In2IrMg8 (Immm) was studied in r²SCAN, where its V_zz(Ir) equals -12.3 ×10²¹ V/m², its (V_xx − V_yy)/V_zz at the Ir site equals 0.25, its Ir quadrupolar coupling constant C_Q (absolute value) equals 244 MHz and its highest Ir NQR frequency equals 123 MHz.
Within r²SCAN, RuLa2Sr (P-3m1) is found to have a V_zz(Sr) of 1.92 ×10²¹ V/m², a (V_xx − V_yy)/V_zz at the Sr site of 0.00, a Sr quadrupolar coupling constant C_Q (absolute value) of 14.1 MHz, a highest Sr NQR frequency of 2.36 MHz, a V_zz(La) of 5.17 ×10²¹ V/m² and a (V_xx − V_yy)/V_zz at the La site of 0.00.
ZnAuPtMn (P4mm) was studied in r²SCAN, where its V_zz(Pt) equals 9.57 ×10²¹ V/m² and its (V_xx − V_yy)/V_zz at the Pt site equals 0.00.
Within r²SCAN, AuCu3Y4 (Pmm2) is found to have a V_zz(Au) of 22.8 ×10²¹ V/m², a (V_xx − V_yy)/V_zz at the Au site of 0.91, an Au quadrupolar coupling constant C_Q (absolute value) of 301 MHz and a highest Au NQR frequency of 170 MHz.
Within r²SCAN, Pt2MnMo (P4/mmm) is found to have a V_zz(Pt) of 0.35 ×10²¹ V/m² and a (V_xx − V_yy)/V_zz at the Pt site of 0.00.
Within r2SCAN+rVV10, RbYHgCl6 (P-31c) is found to have a V_zz(Hg) of -0.30 ×10²¹ V/m², a (V_xx − V_yy)/V_zz at the Hg site of 0.00, a Hg quadrupolar coupling constant C_Q (absolute value) of 2.82 MHz and a highest Hg NQR frequency of 1.41 MHz.
Within r2SCAN+U+rVV10, NaFe2Br8 (P-1) is found to have a V_zz(Na) of 0.23 ×10²¹ V/m², a (V_xx − V_yy)/V_zz at the Na site of 0.29, a Na quadrupolar coupling constant C_Q (absolute value) of 0.573 MHz, a highest Na NQR frequency of 0.291 MHz, a V_zz(Fe) of 2.59 ×10²¹ V/m² and a (V_xx − V_yy)/V_zz at the Fe site of 0.26.
Ni2Mg2Y3 (Cmmm) was studied in r²SCAN, where its V_zz(Mg) equals -0.68 ×10²¹ V/m², its (V_xx − V_yy)/V_zz at the Mg site equals 0.22, its Mg quadrupolar coupling constant C_Q (absolute value) equals 3.27 MHz and its highest Mg NQR frequency equals 0.973 MHz.
AgBiPtTe3 (Pnma) was studied in r2SCAN+rVV10, where its V_zz(Pt) equals 17.2 ×10²¹ V/m² and its (V_xx − V_yy)/V_zz at the Pt site equals 0.40.
Within r2SCAN+rVV10, ordered Hg0.5Cd0.5Te (Pmn21) is found to have a V_zz(Hg) of 0.23 ×10²¹ V/m², a (V_xx − V_yy)/V_zz at the Hg site of 0.73, a Hg quadrupolar coupling constant C_Q (absolute value) of 2.11 MHz and a highest Hg NQR frequency of 1.15 MHz.
AlAuPtPd (P4mm) was studied in r²SCAN, where its V_zz(Pt) equals 7.56 ×10²¹ V/m² and its (V_xx − V_yy)/V_zz at the Pt site equals 0.00.
Within r²SCAN, LaRu2IrB2 (Cmmm) is found to have a V_zz(B) of 0.13 ×10²¹ V/m², a (V_xx − V_yy)/V_zz at the B site of 0.86 and a B quadrupolar coupling constant C_Q (absolute value) of 0.131 MHz.
Within r²SCAN, Pb2PtRb (Cmcm) is found to have a V_zz(Pt) of 12.9 ×10²¹ V/m² and a (V_xx − V_yy)/V_zz at the Pt site of 0.11.
Within r²SCAN, Ga4IrNi2Sr (R-3m) is found to have a V_zz(Ir) of -3.71 ×10²¹ V/m², a (V_xx − V_yy)/V_zz at the Ir site of 0.00 and an Ir quadrupolar coupling constant C_Q (absolute value) of 73.3 MHz.
Ca8PdAu2 (C2/m) was studied in r²SCAN, where its V_zz(Au) equals -13.7 ×10²¹ V/m² and its (V_xx − V_yy)/V_zz at the Au site equals 0.53.
Within r²SCAN, PtRhBaGe2 (I-4m2) is found to have a V_zz(Pt) of 9.78 ×10²¹ V/m² and a (V_xx − V_yy)/V_zz at the Pt site of 0.00.
CuIrRh (P63mc) was studied in r²SCAN, where its V_zz(Ir) equals 6.55 ×10²¹ V/m², its (V_xx − V_yy)/V_zz at the Ir site equals 0.00, its Ir quadrupolar coupling constant C_Q (absolute value) equals 129 MHz and its highest Ir NQR frequency equals 64.6 MHz.
SrMgAu2In (I-4m2) was studied in r²SCAN, where its V_zz(Au) equals 17.7 ×10²¹ V/m², its (V_xx − V_yy)/V_zz at the Au site equals 0.89, its Au quadrupolar coupling constant C_Q (absolute value) equals 234 MHz and its highest Au NQR frequency equals 131 MHz.
Within r²SCAN, Zr2IrSi2 (C2/m) is found to have a V_zz(Ir) of 12.5 ×10²¹ V/m², a (V_xx − V_yy)/V_zz at the Ir site of 0.66, an Ir quadrupolar coupling constant C_Q (absolute value) of 247 MHz and a highest Ir NQR frequency of 132 MHz.
Within r²SCAN, AuPt2Sr2 (C2/c) is found to have a V_zz(Au) of -25.7 ×10²¹ V/m², a (V_xx − V_yy)/V_zz at the Au site of 0.20, an Au quadrupolar coupling constant C_Q (absolute value) of 340 MHz and a highest Au NQR frequency of 171 MHz.
Within r²SCAN, AuPt2PdBa8 (P2/m) is found to have a V_zz(Au) of 11.8 ×10²¹ V/m², a (V_xx − V_yy)/V_zz at the Au site of 0.19, an Au quadrupolar coupling constant C_Q (absolute value) of 156 MHz and a highest Au NQR frequency of 78.2 MHz.
Within r²SCAN, YPt4In6 (I-42m) is found to have a V_zz(Pt) of 11.1 ×10²¹ V/m² and a (V_xx − V_yy)/V_zz at the Pt site of 0.61.
AuLaSi (Immm) was studied in r²SCAN, where its V_zz(Au) equals 48.5 ×10²¹ V/m² and its (V_xx − V_yy)/V_zz at the Au site equals 0.06.
Within r²SCAN, Pt3La5 (P63/mcm) is found to have a V_zz(Pt) of -18.0 ×10²¹ V/m² and a (V_xx − V_yy)/V_zz at the Pt site of 0.76.